Co(0001) with adsorbed (CH₃)₂NNH₂
functional: rev-vdW-DF2
closest N(ads)–Co(surf) contact: 2.06 Å
length of the longest C-N bond within the adsorbed species: 1.48 Å
N–N bond length in the adsorbate: 1.49 Å